crystal, space group, method, remark, result
orthorhombic Cd3Te2S, #44, r²SCAN+rVV10, -, flatness of the minimum-surface-energy crystal shape 1.09
wurtzite-stannite SnZnCu2S4, -, r²SCAN+rVV10, -, flatness of the minimum-surface-energy crystal shape 1.5; dominant facet family's share of the equilibrium crystal shape (ECS) area 42 %; area-averaged γ of the equilibrium crystal shape (ECS) 0.559 J/m^2
orthorhombic TiSc2O5, #36, r2SCAN, -, flatness of the minimum-surface-energy crystal shape 1.2; dominant facet family's share of the equilibrium crystal shape (ECS) area 46 %; area-averaged γ of the equilibrium crystal shape (ECS) 1.005 J/m^2; sphericity of the Wulff shape 0.86
orthorhombic Ag2S3, #43, r²SCAN+rVV10, -, flatness of the minimum-surface-energy crystal shape 1.11
monoclinic HfSmF7, #4, r²SCAN+rVV10, -, flatness of the minimum-surface-energy crystal shape 1.597; dominant facet family's share of the equilibrium crystal shape (ECS) area 46 %
Cd3Te2Se, Imm2, r²SCAN+rVV10, -, flatness of the minimum-surface-energy crystal shape 1.07
wurtzite-stannite MgCu2SiSe4, -, r²SCAN+rVV10, -, flatness of the minimum-surface-energy crystal shape 1.43; dominant facet family's share of the equilibrium crystal shape (ECS) area 36 %; area-averaged γ of the equilibrium crystal shape (ECS) 0.47 J/m^2
CaBi2, C2/m, r²SCAN+rVV10, with most of the surface rearranged, flatness of the minimum-surface-energy crystal shape 1.062; area-averaged γ of the equilibrium crystal shape (ECS) 0.42 J/m^2; E_form (5 nm NP) -0.382 eV atom⁻¹
orthorhombic Ag2GeTe2S, #36, r²SCAN+rVV10, -, flatness of the minimum-surface-energy crystal shape 1.483; dominant facet family's share of the equilibrium crystal shape (ECS) area 33 %; area-averaged γ of the equilibrium crystal shape (ECS) 0.31 J/m^2
orthorhombic V2Ca3O7, #36, r2SCAN, -, flatness of the minimum-surface-energy crystal shape 1.06; dominant facet family's share of the equilibrium crystal shape (ECS) area 29 %; area-averaged γ of the equilibrium crystal shape (ECS) 1.06 J/m^2
orthorhombic TaMg2N3, #36, r2SCAN, -, flatness of the minimum-surface-energy crystal shape 1.35; dominant facet family's share of the equilibrium crystal shape (ECS) area 36 %; area-averaged γ of the equilibrium crystal shape (ECS) 1.78 J/m^2
orthorhombic GaLiSe2, -, r²SCAN+rVV10, -, flatness of the minimum-surface-energy crystal shape 1.12; area-averaged γ of the equilibrium crystal shape (ECS) 0.58 J/m^2
Cu2MgSiS4, Pmn21, r²SCAN+rVV10, -, flatness of the minimum-surface-energy crystal shape 1.48; dominant facet family's share of the equilibrium crystal shape (ECS) area 32 %; area-averaged γ of the equilibrium crystal shape (ECS) 0.579 J/m^2; E_form (5 nm NP) -0.758 eV atom⁻¹
orthorhombic SnGa2O4, #40, r2SCAN, with most of the surface rearranged, flatness of the minimum-surface-energy crystal shape 1; dominant facet family's share of the equilibrium crystal shape (ECS) area 31 %; area-averaged γ of the equilibrium crystal shape (ECS) 0.89 J/m^2
orthorhombic TiAlFeO5, #36, r²SCAN+U, -, flatness of the minimum-surface-energy crystal shape 1.033; dominant facet family's share of the equilibrium crystal shape (ECS) area 45 %; area-averaged γ of the equilibrium crystal shape (ECS) 1.05 J/m^2; sphericity of the Wulff shape 0.87
Mg4ZnSe5, R3m, r²SCAN+rVV10, -, flatness of the minimum-surface-energy crystal shape 1; area-averaged γ of the equilibrium crystal shape (ECS) 0.607 J/m^2; sphericity of the Wulff shape 0.90
trigonal ordered MgTe0.8Se0.2, #156, r²SCAN+rVV10, -, flatness of the minimum-surface-energy crystal shape 1; area-averaged γ of the equilibrium crystal shape (ECS) 0.54 J/m^2
trirutile-type MgBi2O6, -, r²SCAN+rVV10, -, flatness of the minimum-surface-energy crystal shape 1; dominant facet family's share of the equilibrium crystal shape (ECS) area 55 %; area-averaged γ of the equilibrium crystal shape (ECS) 1.24 J/m^2; E_form (5 nm NP) -1.331 eV atom⁻¹; sphericity of the Wulff shape 0.95
Li3Mg5PbSb3, R3m, r²SCAN+rVV10, -, flatness of the minimum-surface-energy crystal shape 1
NpSe2Br2, P-1, r²SCAN+rVV10, -, flatness of the minimum-surface-energy crystal shape 2.21; dominant facet family's share of the equilibrium crystal shape (ECS) area 47 %; area-averaged γ of the equilibrium crystal shape (ECS) 0.21 J/m^2; E_form (5 nm NP) -1.258 eV atom⁻¹
hexagonal InYO3, #185, r²SCAN+rVV10, -, flatness of the minimum-surface-energy crystal shape 1; area-averaged γ of the equilibrium crystal shape (ECS) 1.44 J/m^2